Formula, Space group, Theory, Absorption of a small sphere in water (400 to 700 nm) [μm²/μm³], Absorption of a small sphere in water (700 to 1350 nm) [μm²/μm³]
InSc2Sn3, #141, r2SCAN, 13, 4.2
B4Mn2W, #71, r2SCAN, 14, 4.9
GaIrSnSr, #160, r2SCAN, 26, 5.8
La3Mg2Pd4, #12, r2SCAN, 21, 6.2
AsNbRu, #189, r2SCAN, 10, 3.6
NbRh, #123, r2SCAN, 9.8, 4.9
Pd3Au3Te8, R-3m, r2SCAN+rVV10, 24, 5.9
Ag5Mg6Rh, #71, r2SCAN, 18, 2.5